First-principles data

BaSrTi2O6 [Pm], +2.4% biaxial strain in the (100) plane, other dimensions held by TPSS -> average electron effective mass 0.70 m_e
ZnHgSiSe$_{2}$S$_{2}$ [P-4], -1.5% isotropic strain within the (110) plane by DFT-PBEsol -> average electron effective mass 0.17 m_e
ordered Ge$_{1.5}$Si$_{1.5}$N$_{4}$ [P-6], -3% isotropic strain within the (0001) plane by DFT-PBEsol -> average electron effective mass 0.42 m_e
HfZr$_{2}$O$_{6}$ [P-3m1] by DFT-PBE -> average electron effective mass 0.92 m_e
γ-GaSe [R3m], -2% isotropic strain within the (0001) plane by PBE+D3(BJ) -> average electron effective mass 0.30 m_e [experiment: unstrained GaSe (phase not stated): electron mass = 0.17 m_e (in the basal plane, direct-gap conduction band minimum)]
ordered Ge$_{1.5}$Sn$_{1.5}$N$_{4}$ [R-3m], -2% isotropic strain within the (11-20) plane by rSCAN -> average electron effective mass 0.18 m_e
Al$_{3}$LuO$_{6}$ [R3], uniaxial strain ε = +0.8% along [1-100] by DFT-r2SCAN -> average electron effective mass 0.39 m_e
ordered Sn$_{0.25}$Si$_{0.75}$O$_{2}$ [C2], under 3 GPa pressure by DFT (LDA) -> average electron effective mass 0.56 m_e
CuK$_{2}$Sb [Cmcm] by WC -> average electron effective mass 0.42 m_e
RbBr$_{2}$F [P4/mmm] by DFT-PBE -> average electron effective mass 0.39 m_e
cubic BaTiO3 [Pm-3m], +5.4% shear strain between [001] and [110] by MS2 -> average electron effective mass 0.60 m_e [experiment: unstrained BaTiO3 (phase not stated): electron mass = 10 m_e (smallest effective mass, slightly oxygen-deficient)]
InSc$_{2}$YN$_{4}$ [I-4m2] by DFT-PBE -> average electron effective mass 0.29 m_e
InSc$_{2}$Y$_{2}$N$_{5}$ [R3m] by DFT-PBEsol -> average electron effective mass 0.33 m_e
ordered Mg$_{0.5}$Zn$_{0.5}$Se [R3m] by RPBE -> average electron effective mass 0.13 m_e
Sn$_{3}$CdO$_{4}$, free-standing 2D crystal, fixed MgSn$_{3}$O$_{4}$ cell by PBEsol+U (remark: doubtful) -> average electron effective mass 4.64 m_e
ordered Sn$_{0.5}$Ge$_{0.5}$O$_{2}$ [Pmn2$_{1}$], uniaxial strain ε = +0.5% along [100] by DFT (LDA) -> average electron effective mass 0.20 m_e
ZrSiO$_{4}$ [Cmmm], fixed ZrGeO$_{4}$ cell by DFT-PBEsol -> average electron effective mass 0.49 m_e
ordered WSe$_{1.75}$Te$_{0.25}$ [P3m1], -3% isotropic strain within the (0001) plane by GFN1-xTB (tight binding) -> average electron effective mass 0.43 m_e
TiBaS$_{2}$H$_{2}$ [Pmm2], fixed BaTiSe$_{2}$H$_{2}$ cell by DFT-PBEsol -> average electron effective mass 0.89 m_e
Sn2ZrTiO6 [P4mm] by rSCAN (remark: doubtful) -> average electron effective mass 1.22 m_e
TiO$_{2}$ [R-3m] by DFT-r2SCAN -> average electron effective mass 0.97 m_e [experiment: TiO2 (anatase, I41/amd): electron mass = 1 m_e (smallest effective mass, slightly oxygen-deficient)]
NaLaHf2O6 [Amm2] by DFT-r2SCAN (remark: doubtful) -> average electron effective mass 0.78 m_e
antiperovskite Na$_{3}$OI by DFT-PBE -> average electron effective mass 0.27 m_e
cristobalite-type BPO$_{4}$ [I-4] by DFT-r2SCAN -> average electron effective mass 0.56 m_e
ScInO3 [R3c], +1.5% biaxial strain in the (10-10) plane, other dimensions held by TPSS -> average electron effective mass 0.38 m_e
alpha-PbO [P4/nmm], +2.25% isotropic strain within the (001) plane by r2SCAN+rVV10 -> average electron effective mass 0.30 m_e
InAgClBr [Amm2], -1.5% [100] uniaxial strain, lateral dimensions fixed by rev-vdW-DF2 -> average electron effective mass 0.39 m_e
Sn$_{3}$MgO$_{4}$ [P4mm] by rVV10 -> average electron effective mass 0.50 m_e
ZrBr$_{4}$ [P2/c], -3% isotropic strain within the (001) plane by rev-vdW-DF2 (remark: doubtful) -> average electron effective mass 2.89 m_e
In3GaP4 [Amm2], +1.5% biaxial strain in the (001) plane by GLLB-SC -> average electron effective mass 0.10 m_e
Al$_{2}$AgKF$_{8}$ [Cmmm] by DFT-PBEsol -> average electron effective mass 0.66 m_e
GeSiN2O [Cm], -1% uniaxial strain along [100] by PBE+D3 -> average electron effective mass 0.46 m_e